crystal & symmetry & functional & result \\
\hline
K$_2$TeO$_4$ & I4/mmm, no. 139 & MACE-MPA-0 (machine-learned potential) & polycrystalline shear modulus in the Voigt-Reuss-Hill approximation 35.17 GPa; Hill Young's modulus E$_H$ 83.19 GPa; elastic constant C$_{11}$ 159.8 GPa; elastic constant C$_{12}$ 19.57 GPa; elastic constant C$_{13}$ 16.79 GPa; elastic constant C$_{33}$ 41.76 GPa \\
CuAlW2O8 & C2/c & PET-MAD-S 1.6 (machine-learned potential) & polycrystalline shear modulus in the Voigt-Reuss-Hill approximation 63.28 GPa; Hill Young's modulus E$_H$ 168.1 GPa; highest zone-center phonon frequency of the computed cell 850.4 cm^-1; Poisson's ratio (Voigt–Reuss–Hill average) 0.329; longitudinal wave velocity of the polycrystalline aggregate 5.640 km s⁻¹; transverse elastic wave velocity in the polycrystal 2.850 km s⁻¹ \\
Y4Pd3PtBi4 & P-43m & PBEsol & polycrystalline shear modulus in the Voigt-Reuss-Hill approximation 43.01 GPa; Hill Young's modulus E$_H$ 111.4 GPa; elastic constant C$_{11}$ 146.3 GPa; elastic constant C$_{12}$ 63.03 GPa; elastic constant C$_{44}$ 43.94 GPa; Poisson's ratio (Voigt–Reuss–Hill average) 0.295 \\
HfV$_3$C$_4$ & Pm-3m, no. 221 & PET-OMAD-S (machine-learned potential) & polycrystalline shear modulus in the Voigt-Reuss-Hill approximation 167.6 GPa; Hill Young's modulus E$_H$ 419.4 GPa; elastic constant C$_{11}$ 571.9 GPa; elastic constant C$_{12}$ 135.3 GPa; elastic constant C$_{44}$ 140.3 GPa; Poisson's ratio (Voigt–Reuss–Hill average) 0.251 \\